DFT results

[HSE03] RhCo3 (P63/mmc, No. 194), (0001) surface, 6.1 Å thick (remark: doubtful: the cells may be in different spin or electronic states, so their differences needn't come from the stated change): magnetization M = 1.79 Bohr magnetons per atom
[PBEsol] Rb2NiCl5 (I4mm, No. 107), (100) surface, 10.5 Å thick: magnetization M = 0.12 Bohr magnetons per atom
[r²SCAN] SmScO3 (Pnma, No. 62): magnetization M = 1.00 Bohr magnetons per atom
[HSE03] Mn2Co4ZnIn (P4/mmm, No. 123): magnetization M = 1.74 Bohr magnetons per atom
[r²SCAN] W2Mo2Co (Cm, No. 8), (010) surface, 9.4 Å thick: magnetization M = 0.32 Bohr magnetons per atom
[r²SCAN] VNiSi (Pnma, No. 62), (010) surface, 7.0 Å thick (remark: doubtful): magnetization M = 0.15 Bohr magnetons per atom
[HSE12s] FeCo3Ga2 (P4/mmm, No. 123), (110) surface, 8.0 Å thick (remark: doubtful: the cells may be in different spin or electronic states, so their differences needn't come from the stated change): magnetization M = 1.40 Bohr magnetons per atom
[PBEsol] Ti6Bi2N, (0001) surface slab, roughly 14 angstroms thick, using the ordered phase's crystallographic axes, outermost bismuth atoms replaced by scandium: magnetization M = 0.18 Bohr magnetons per atom